| crystal | case | theory | remark | result |
|---|---|---|---|---|
| Si(110) with one F bonded to every outermost Si atom | etch step (*Si)SiF3 + Br(g) → *Si• + SiBrF3(g) (Br• breaking the last Si-Si back bond; once the site has reacted with 2 F2), surface area of 1.25 nm² per cell | HSE06-D3(BJ)//r²SCAN+rVV10 | not checked against measurements | energy to desorb the gaseous product 0.31 eV |
| Ru(10-10) + 1.1 Cl nm⁻² (terrace) | etch step *RuO3 + *Cl → RuO3Cl(g) (the Ru is an adatom, and takes Cl from the terrace), surface area of 0.92 nm² per cell | r²SCAN+rVV10 | not checked against measurements; its electronic state is in doubt; r2SCAN+rVV10's magnetism here may be an artefact; the open-shell product is less sure | energy to desorb the gaseous product 8.21 eV |
| β-Si3N4(0001) with surface densities of 6.0 NH2/nm² and 6.0 NH/nm² | etch step (*N)2(*NH)SiF + HF(g) + HF(g) → (*N)(*NH)SiF2 + *NH + HF(g) (HF breaking the Si-N back bond (to *N), with a second HF as the proton's relay), surface area of 1.50 nm² per cell | rev-vdW-DF2//r²SCAN+rVV10 | not checked against measurements; a better way to the gas may need less | energy to desorb the gaseous product 0.30 eV |
| SiO2(101) (α-cristobalite) with a surface hydroxyl density of 4.9 nm⁻² in the form of single silanols | etch step (*O)3Si(OH) + HF(g) + NH3(g) → (*O)2SiF(OH) + *OH + NH3(g) (HF breaking the Si-O back bond, with NH3 as the proton's relay), surface area of 1.63 nm² per cell | r²SCAN+rVV10 | not checked against measurements; a better way to the gas may need less; the product is barely a minimum | energy to desorb the gaseous product 0.64 eV |
| (2×1)-reconstructed Ge(100) surface with each dimer atom capped by a single H | etch step (*Ge)2(*GeH)GeH + Br(g) → (*Ge)2(*GeH)Ge• + HBr(g) (Br• taking H), simulation cell of 1.28 nm² | rev-vdW-DF2//r²SCAN+rVV10 | not checked against measurements; the path is probably at a poor site | E_des of the gaseous product 0.29 eV |
| GaN(0001) with a 3:1 OH:H2O termination of the top-layer Ga atoms | reaction O-H* + Ti(NMe2)4 → O-Ti(NMe2)3* + HNMe2 (first ligand exchange), A = 1.05 nm² per surface cell | RPBE//r²SCAN+rVV10 | not checked against measurements; includes a rearrangement after desorption; other bonds change too; the polar slab has an unscreened field | desorption energy of the volatile product -1.66 eV |
| H-passivated AlN(0001), except at the reaction site | reaction OH* + H* → O* + H2(g) (elimination from an adsorbed fragment; the group's H leaves with the other site's H, and its O atom bonds to that site) at two neighbouring top atoms (Al-OH and Al-H), H on 3 of every 4 surface atoms, 1.00 nm² slab cell | RPBE//r²SCAN+rVV10 | not checked against measurements; the surface rearranged as it relaxed | desorption energy of the volatile product -0.08 eV |
| monoclinic HfO2(-111) with a hydroxylated surface: terminal OH 2.3 nm⁻², bridging OH 2.3 nm⁻², H2O 2.3 nm⁻² | reaction O-H* + ZrCp(NMe2)3 → O-Zr(C5H5)(NMe2)2* + HNMe2 (first ligand exchange), A = 1.31 nm² per surface cell | RPBE//r²SCAN+rVV10 | not checked against measurements; includes a rearrangement after desorption | desorption energy of the volatile product -1.24 eV |
| bare MgO(100) slab | etch step *Mg + *OH + HCl(g) → *Mg-Cl + H2O(g) (HCl turning OH into H2O; once the site has reacted with 1 HCl), simulation cell of 1.41 nm² | rev-vdW-DF2//r²SCAN+rVV10 | not checked against measurements; includes a rearrangement after desorption; the product is barely a minimum | E_des of the gaseous product 0.25 eV |
| bare InP(110) | etch step *In + *PH2 + HBr(g) → *In-Br + PH3(g) (HBr turning PH2 into PH3; once the site has reacted with 2 HBr), 1.47 nm² cell | RPBE//r²SCAN+rVV10 | not checked against measurements; a better way to the gas may need less; the reference surface relaxed to a lower form | energy to desorb the gaseous product 0.49 eV |
| clean (001) facet of m-ZrO2 | etch step *OH + *OH → *O + H2O(g) (H2O forming from OH and a neighbouring OH; once the site has reacted with 2 HBr), surface area of 1.07 nm² per cell | HSE06-D3(BJ)//r²SCAN+rVV10 | not checked against measurements; the product is barely a minimum; the surface is metastable, as it has a lower form | energy to desorb the gaseous product 1.20 eV |
| hydroxylated β-Ga2O3(010) with 5.8 μ1-OH and 5.8 μ-OH per nm² | etch step *Ga + *OH + HI(g) → *Ga-I + H2O(g) (HI turning OH into H2O), simulation cell of 1.37 nm² | rev-vdW-DF2//r²SCAN+rVV10 | not checked against measurements; a better way to the gas may need less | E_des of the gaseous product 1.22 eV |
| hydroxylated bixbyite In2O3(111), with 3.4 bridging OH per nm² | etch step *In + *OH + HBr(g) → *In-Br + H2O(g) (HBr turning OH into H2O), 1.78 nm² cell | r²SCAN+rVV10 | not checked against measurements; a better way to the gas may need less | E_des of the gaseous product 1.05 eV |